Si(100)-(2×1), with one H on each dimer atom, C atom (in C7H9Mn; bonded to 3 C and Mn) of the adsorbed product of the step Si-H* + Mn(EtCp)2 → Si-Mn(EtCp)* + EtCpH, coverage 0.85 per nm² / HSE06 ΔSCF on r2SCAN+rVV10 geometries (remark: not checked against measurements; the free molecule's spin state is unsure; the product may have lower forms) / C 1s BE shift from C with 4 bonded H neighbors in CH4 vapor: -1.21 eV